Computed values

crystal	symmetry	method	result
Ag4Au4Ga	I4/mmm	r2SCAN	E_form -0.1 eV per atom
Cr3Mn5	Cmmm	r²SCAN+SOC	μ₀M_spin 0.13 T
Rb2UCl6	C2/m	r²SCAN+U	average electron effective mass 14.00 m₀
CoNiCuSe4	No. 74	HSE06	theoretical Eg 0.0 eV
Pd4Ce3Si4	No. 71	r2SCAN	Ce 5d orbital occupancy per atom 2.1; centroid of the occupied Ce 5d PDOS (EF = 0) -2.45 eV; Ce 4f orbital occupancy per atom 1.1; centroid of the occupied Ce 4f PDOS (EF = 0) -0.34 eV; Pd 4d orbital occupancy per atom 9.2; centroid of the occupied Pd 4d PDOS (EF = 0) -3.79 eV
ZrTaNb3	Cmcm	r2SCAN	(ρλ)_max (worst transport axis) 9.45 ×10⁻¹⁶ Ω m²
IrLaGe2Si	No. 107	HSE06	theoretical Eg 0.0 eV
InNa3Rb2Br6	No. 12	r²SCAN+rVV10	electron effective mass along [001] 0.56 m₀; me*[010] 0.91 m₀
Ga2Ag3Ca2	No. 12	r2SCAN	avg. Bader vol. (Ca) 14.7 Å³; avg. Bader vol. (Ag) 24.6 Å³; avg. Bader vol. (Ga) 23.2 Å³
KLiAg2Cl4	I222	r²SCAN+rVV10	first-neighbor distance r(Li–Cl) 2.34 angstrom; first-neighbor distance r(Ag–Cl) 2.49 angstrom; first-neighbor distance r(K–Cl) 3.16 angstrom
Au6MgCa2	No. 164	r2SCAN	modulus of elasticity in shear 11.7 GPa; elastic modulus 33.6 GPa; transverse contraction ratio 0.43; mass density 11.5 g/cm^3; bulk modulus of elasticity 83.3 GPa; universal elastic anisotropy index 0.55
Zn3Mo2O9	P21/m	r2SCAN	avg. Bader vol. (Zn) 9.7 Å³; avg. Bader vol. (Mo) 11.4 Å³; avg. Bader vol. (O) 16.7 Å³
Fe5O7F3	No. 31	r²SCAN+U	splitting between the top valence band and the next same-spin band 0.06 eV
MnPbRb2Cl6	No. 225	r²SCAN+U+rVV10	cell volume per atom 30 Å^3/atom
Ba2Au4GaSi3	P-4m2	r2SCAN	electronic density of states N(EF) with SO coupling 0.43 per eV per atom
Pd5Mn2Sc	No. 139	r2SCAN	Fermi-level density of states 0.34 per eV per atom
Zr2TiInN	P4/mmm	r2SCAN	main component Vzz of the EFG tensor at Zr -12.0 ×10²¹ V/m²; EFG asymmetry (Zr) 0.12; absolute value of the nuclear quadrupole coupling constant of zirconium 51.0 MHz; highest-frequency Zr NQR line 15.2 MHz; main component Vzz of the EFG tensor at Ti -9.63 ×10²¹ V/m²; EFG asymmetry (Ti) 0.00
AlIn7	No. 225	r2SCAN	interband part of Im ε(ω) at a photon energy of 3 eV 3.4; interband part of Im ε(ω) at a photon energy of 5 eV 0.72
PdMg5	No. 123	r2SCAN	E_form -0.2 eV per atom
Ca3SbP	No. 161	r²SCAN+SOC	SOC-induced valence-band spin splitting 31 meV; spin-splitting coefficient αVB 0.31 eV Å; spin-splitting energy ΔE (CB) 1 meV
MnYLi2Se4	No. 10	r2SCAN	Fermi-level density of states 0.23 per eV per atom
AgB3F12	No. 161	r2SCAN	E_VBM − E_VBM(opposite spin) 0.07 eV; energy of the other spin channel's band edge above the conduction band minimum 7.15 eV
double perovskite NbInCa2O6	-	r2SCAN	O 2p orbital occupancy per atom 5.1; VBM-referenced center of mass of the occupied O 2p partial DOS -1.59 eV
InCaLiN2	No. 14	r2SCAN	mean Bader effective charge QB of Li 0.86 e; mean Bader effective charge QB of Ca 1.47 e; mean Bader effective charge QB of In 1.28 e; mean Bader effective charge QB of N -1.80 e